Simulation summary

formula  space group  theory  largest spin moment on one atom [μB]
trigonal NaCdCrF6  P-31c, No. 163  PBE+U  2.910